Computed values

formula; symmetry; method; energy of mixing from Bi2Te2Se and Bi2S2Se in the P2/m structure [meV/atom]
Bi4TeS3Se2; P2/m; optB88-vdW; 49.22